Compound & Space group & Theory & Compression modulus [GPa] \\
\hline
monoclinic P$_{4}$Se$_{5}$ & P2$_{1}$ & r²SCAN+rVV10 & 11 \\
orthorhombic Y$_{3}$GaO & Pnma & DFT-r2SCAN & 80 \\
rhombohedral Sc$_{4}$NiIr$_{2}$ & R$\bar{3}$m & DFT-r2SCAN & 126 \\
hexagonal Y$_{5}$Si$_{3}$H & P6$_{3}$/mcm & DFT-r2SCAN & 81 \\
tetragonal TlBrF & P4/mbm & DFT-r2SCAN & 24 \\
orthorhombic Sm$_{2}$Te$_{3}$ & Pnma & DFT-r2SCAN & 54 \\
tetragonal Ca4GdSe5 (calcium gadolinium selenide) & #139 & DFT-r2SCAN & 57 \\
cubic K$_{3}$Pt$_{4}$Cd$_{4}$ & I$\bar{4}$3m & DFT-r2SCAN & 47 \\
triclinic Tl$_{2}$SiSe$_{3}$ & P$\bar{1}$ & r²SCAN+rVV10 & 22 \\
orthorhombic NaO$_{3}$ & Imm2 & r²SCAN+U & 30 \\
rhombohedral Hg$_{3}$In$_{4}$S & R$\bar{3}$m & r²SCAN+rVV10 & 45 \\
triclinic Cu$_{2}$Co(AsO$_{4}$)$_{2}$ & P$\bar{1}$ & r²SCAN+U & 69 \\